Computed values

We ran optB88-vdW//rev-vdW-DF2 on Ta((CH3)3CN)(HN(CH3)2)(NH2) adsorbed on N-terminated ε-TaN(10-11) (remark: the same calculation in rev-vdW-DF2 missed its lab check) and found that its ΔE$_{form}$ (ref. Ta(s), CH$_{4}$(g), NH$_{3}$(g), H$_{2}$(g)) is -0.20 eV.

We ran r²SCAN on N migration by the interstitial mechanism in 4H-SiC (space group P63mc) (path: the lowest for long-range travel within one plane, charge 0) (remark: a rival form or path lies close; not checked against measurements) and found that its volume of migration, defined as +∂E$_{m}$/∂p is -0.9 Å3.

When La-Ta co-doped m-ZrO$_{2}$ (P21/c), 12.5 cat% La and 12.5 cat% Ta (fully relaxed, single Zr$_{24}$La$_{4}$Ta$_{4}$O$_{64}$ SQS) is calculated with DFT-LDA (remark: not checked against measurements), the smallest of the three pseudocubic lattice parameters is 5.125 angstrom, the length of the middle pseudocubic axis is 5.235 angstrom and the largest pseudocubic lattice parameter is 5.247 angstrom.

When the reaction [C4H10O3P]H* + HfCl4 → [C4H10O3P]HfCl3* + HCl at a full inhibitor layer of butylphosphonic acid (bound by BuPO3H2 → PC4H10O3* + ½ H2; 5.7 per nm²), less one molecule per cell, on bare Ru(0001) (1.57 nm² cell) is calculated with optB88-vdW//r²SCAN+rVV10 (remark: not checked against measurements; the reference layer relaxed to a lower form; the top may be a constrained point on the way into the layer), the apparent activation energy relative to the separated reactants is 1.45 eV.

We ran r²SCAN + SOC on Au1 La1 Sb1 (space group P6$_{3}$/mmc, hexagonal) (r²SCAN geometry) (remark: without dispersion, so weakly bound layers or chains may lie too far apart; its Fermi surface is small, so slight doping could change this greatly) and found that its average Fermi velocity is 4.13 ×10⁵ m/s.

We ran GGA-PBEsol on the band of the rock of SiH3 bonded to Si (mixed with the motion of the slab's own bonds; 2 modes per cell) at the reacting site after the step SiH4(g) → SiH3* + H* (at the two atoms of one dimer (bare Si and bare Si)) on clean Si0.75Ge0.25(001)-2×1 (2.4 nm² cell) (remark: not checked against measurements; the product may have lower forms; rough, from few k-points) and found that its infrared intensity per cell, sum of the two in-plane polarizations is 51 km/mol.

When vacant N site near the junction of Si$_{4}$O$_{5}$N$_{2}$ with the (001) surface of Si (d = 0.6 Å into Si from interface 1, 3 bonded Si neighbours) is calculated with HSE (remark: one site in one model), the net spin magnetic moment in charge state -1 is 0.00 Bohr magnetons and the minimum silicon–silicon separation across the vacancy in the -1 charge state is 2.32 angstrom.

We ran HSE on Pd on Hf's site in monoclinic HfO2 (space group P21/c) (net spin 1 μB at charge -1 and 0 μB at charge -2, in a metastable form at charge -2) (remark: a lower electronic state was found) and found that its charge-state transition level (-/2-) referenced to the VBM is 3.35 eV and its charge-state transition level (-/2-) under the CBM is 2.37 eV.

When an O atom (bonded to 1 In, 1 Ga and 1 Zn; 2.84 Å from the defect) at an O vacancy holding one H (charge +1; as H on metal; the missing O was bonded to 1 In, 1 Ga and 1 Zn; nearest metals Zn at 1.9 Å, In at 2.2 Å, Zn at 2.7 Å, Ga at 2.9 Å and In at 3.2 Å) in amorphous InGaZnO4 of low density (5.24 g/cm³) is calculated with r²SCAN (remark: such values missed their lab check; a learned potential made the glass), the nuclear quadrupole coupling constant C_Q of ¹⁷O is 5.40 MHz and the η$_{Q}$ is 0.41.

When an O atom (bonded to 1 In, 1 Ga and 2 Zn; 2.72 Å from the defect) at an O vacancy holding one H (charge -1; as H on metal; the missing O was bonded to 2 In and 2 Zn; nearest metals Zn at 2.0 Å, Zn at 2.1 Å, In at 2.1 Å, In at 2.3 Å and In at 3.7 Å) in amorphous 5:1:6 indium-gallium-zinc oxide is calculated with LAK on r²SCAN geometries (remark: such values missed their lab check; a learned potential made the glass; metals trap two of the electrons, and in HSE06 such forms are almost never as stable as charge +1; includes a lasting rearrangement of the glass), the nuclear quadrupole coupling constant C_Q of ¹⁷O is 1.44 MHz.

When a short-circuited Mo(110)/HfO$_{2}$(100)/Mo(110) capacitor with a tetragonal (P42/nmc) film (8 cation planes thick, clamped to the polar phase's lattice, pseudocubic indices, fourfold axis in the plane along the polar phase's long axis, bcc Mo strained to fit the film, abrupt single-domain model) is calculated with LDA on r²SCAN+rVV10 geometries (remark: not checked against measurements), the magnitude of E$_{⊥}$ in the film is 0.1 MV/cm.

We ran r²SCAN on InAs (F-43m) with Se on 6.25% of the As sites (1.1×10²¹ cm⁻³) (periodic array of neutral dopants, at the undoped r2SCAN+rVV10 lattice) (remark: not checked against measurements; rough, as the carriers share unlike valleys) and found that its mean normal strain (ε$_{xx}$ + ε$_{yy}$ + ε$_{zz}$)/3 on freeing the cell is 0.435 %, its dopant lattice expansion coefficient β = (Δa/a)/N is 3.92 Å3 and its calculated E$_{g}$(strained) − E$_{g}$(unstrained) for the dopant-induced lattice strain alone is -0.072 eV.

We ran ωB97M-V//ωB97X-D3(BJ) on the gas-phase dissociative ionization e⁻ + Sn(iPr)(NMe2) → Sn(iPr) + NMe2⁺ + 2 e⁻ (remark: not checked against measurements; a ground state's spin is unsure; the ion is taken intact, though it has a lower isomer) and found that its thermochemical threshold at 0 K is 11.51 eV.

When an O atom (bonded to 2 In and 2 Zn; to 3 In and 1 Zn without the defect; 3.01 Å from the defect) at an O vacancy holding two H (charge 0; as two H on metals; the missing O was bonded to 3 In and 1 Zn; nearest metals In at 2.0 Å, In at 2.2 Å, In at 2.3 Å, Zn at 3.1 Å and Ga at 3.6 Å) in amorphous 2:1:1 indium-gallium-zinc oxide is calculated with HSE06 on r²SCAN geometries (remark: such values missed their lab check; a learned potential made the glass), the nuclear quadrupole coupling constant C_Q of ¹⁷O is -2.75 MHz.

We ran HSE06+rVV10 on r²SCAN+rVV10 geometries on one Mg atom on free-standing monolayer 1H-MoSe2 with one Mo vacancy (where it lands, in a periodic sheet of 80 atoms) and found that its ε$_{HOMO}$ relative to E$_{vac}$ on the atom's side is -5.73 eV and its LUMO energy relative to the vacuum level on the atom's side is -5.04 eV.

We ran ωB97M-V/C-PCM//B3LYP-D4 on the aqueous cleavage of the Si-N bond of Si(NHSiH3)F2-NHSiH3 (a cluster model of silicon nitride) by water (helped by H3PO4) (3 further explicit waters, etchant at 1 mol/L, associative path) (remark: this method missed its lab check; in ωB97M-V/SMD it lies below a neighboring minimum, so is no barrier from that side) and found that its free energy ΔG at 25 °C of transition state 5 (transfer of hydrogen) relative to the free reactants is -22.0 kJ mol⁻¹.

When Pca21-phase Hf$_{0.5}$Zr$_{0.5}$O$_{2}$ with germanium on 6.25% of its cation sites and charge-uncompensated vacancies on 3.12% of its O sites (zero stress, single Hf$_{15}$Zr$_{15}$Ge$_{2}$O$_{62}$ SQS, single domain, axis 1 ∥ long axis, axis 3 ∥ P (fluorite reference)) is calculated with r²SCAN+rVV10 (remark: not checked against measurements; functionals disagree widely), the e33 piezoelectric coefficient is -2.07 C m⁻².

When the reaction Ti(N(CH3)2)2Cl2* + Al(N(CH3)2)2* → Al(N(CH3)2)2Cl* + Ti(N(CH3)2)2Cl* on Al-terminated γ-TiAl(110) is calculated with rev-vdW-DF2 (remark: this method missed its lab check; close to its periodic image, so may depend on the cell's size; a lower minimum lies just before the saddle), the reaction barrier referenced to the separately adsorbed reactants is 0.52 eV.

We ran B2GP-PLYP-D3(BJ)//ωB97X-D3(BJ) on the gas-phase dissociative ionization e⁻ + Hdmae → NMe2⁺ + CH2CH2OH + 2 e⁻ (parent molecule: 2-dimethylaminoethanol) (remark: this method's mean absolute error is over its lab check's limit; a ground state's spin is unsure; the ion is taken intact, though it has a lower isomer) and found that its thermochemical threshold at 0 K is 12.13 eV.

We ran r²SCAN on tetragonal ZrO$_{2}$:Ga,Ta (P42/nmc, 6.25% Ga and 6.25% Ta relative to all cations) (fully relaxed, single Zr$_{28}$Ga$_{2}$Ta$_{2}$O$_{64}$ SQS) (remark: not checked against measurements) and found that its smallest of the three pseudocubic lattice parameters is 5.073 angstrom, its length of the middle pseudocubic axis is 5.078 angstrom and its largest pseudocubic lattice parameter is 5.266 angstrom.

We ran GGA-PBEsol on a 5-atom Ti cluster on Si(111), with one CH3 on each top Si atom (lowest form found, unreacted with the surface) (remark: the same calculation in r2SCAN+rVV10 missed its lab check; an atom lies within the surface; may include a change of the surface itself; includes the cost of raising sunken adatoms to the surface; rests on an intact structure that is metastable against reacting with the surface) and found that its cluster binding energy per atom vs. separated adatoms on the surface (positive = bound) is -0.04 eV and its E_(N−1) + E$_{1}$ − E$_{N}$ (adsorbed clusters and isolated adatom) is 1.28 eV.

We ran B3LYP-D4/C-PCM on the first transition state in the aqueous cleavage of the Si-N bond of Si(OSiH3)(NH2)2-NHSiH3 (a cluster model of silicon oxynitride) by acid hydrolysis with H3O⁺ (3 further explicit waters, etchant at 1 mol/L, associative path; at this point: Si-O forms) and found that its Si(central)–N(leaving) bond length is 1.704 angstrom, its absolute value of the imaginary frequency is 125 1/cm, its d(Si–O) of the forming bond is 2.380 angstrom and its angle of the bond being formed to the leaving-group bond is 81 deg.

When the F$_{O}$–Cl$_{O}$ center in monoclinic zirconia (charge +2, on the O site with 3 Zr at 2.05 to 2.16 Å, atom: Cl with 5 Zr at 2.44 to 3.29 Å, 8 O at 2.64 to 3.03 Å and 1 F at 2.71 Å, part of the defect) is calculated with r²SCAN ΔSCF (remark: such values missed their lab check, which had only other elements), the Cl 2p core-level shift with respect to Cl_O in the +1 charge state is 0.19 eV, the initial-state component of the Cl 2p XPS chemical shift, referenced to chlorine substituting for oxygen in the +1 charge state is 0.17 eV and the Cl 2p XPS shift due to final-state effects (referenced to chlorine substituting for oxygen in the +1 charge state) is 0.02 eV.

When interstitial Cr in α-GeTe (space group R3m) is calculated with r²SCAN+rVV10 with HSE06 band edges (remark: a lower state may be missing; spin-orbit coupling matters here, and is left out; less sure for a partly filled d or f shell; a charge may not be stable; this method missed its lab check), the charge-state transition level (2+/+) referenced to the VBM is 0.09 eV and the charge-state transition level (2+/+) under the CBM is 0.63 eV.